DFT results

We ran r²SCAN, with a core hole on LiBe3AlC2H2 (space group P63mc) (element: C) and found that its mean C 1s core-level binding energy from core-hole calculations is 282.18 eV and its range of C 1s core-level binding energies across sites is 0.39 eV.